DFT (PBEsol) gives Ba2CeZrO6 [P4/mmm] (+2.4% uniaxial strain along [110]) an energy relative to the unstrained cell of 5.735 meV/atom and a uniaxial stress, positive in tension of 4.843 GPa.
PET-OMat-S+D3(BJ) (machine-learned potential) gives SnMoS4 [P-6m2] a lowest optical phonon at the zone centre (negative if imaginary) of 29.25 cm⁻¹.
DFT (PBEsol) predicts that alpha-quartz SiO2 (-1% uniaxial strain along [0001]) has a lowest optical phonon at the zone centre (negative if imaginary) of 125.0 cm⁻¹ and a mean electronic relative permittivity of 2.490. As measured, unstrained SiO2 (α-quartz, P3121) has an electronic permittivity of 2.4.
DFT (PBEsol) predicts that a sheet of PbSn3O4 (+2.4% uniaxial strain along a shortest lattice vector, other dimensions held) has an energy relative to the unstrained cell of 2.160 meV/atom and a uniaxial stress, positive in tension of 0.942 N/m.
DFT (PBEsol) predicts that SbGaAlN3 [Cc] has a hole mass (harmonic mean over directions) of 1.127 m_e.
DFT (r2SCAN) predicts that an ultrathin sheet of TaWSe4 (+2.4% uniaxial strain along a shortest lattice vector) has a density of states within about 0.2 eV of the Fermi level of 0.438 states/eV per atom.
PET-OMat-S (machine-learned potential) predicts that SrIn2Ag [P4/mmm] (-1.5% uniaxial strain along [100]) (remark: without LO-TO splitting) has a highest zone-center phonon frequency of 127 cm-1.
DFT (PBE) gives Sc5AlN6 [C2/m] a volume of 11.0 Å³/atom.